crystal; symmetry; functional; arithmetic mean of the Voigt and Reuss shear moduli [GPa]; E_Hill [GPa]; highest Γ-point phonon frequency of the simulation cell [cm-1]; ΔE_mix vs. R3m GeSi2N4 and R3m GeSn2N4 [meV/atom]
Ge2SnSi3N8; Cm; PET-OMat-S (machine-learned potential); 181.6; 429.1; 840.4; 103.2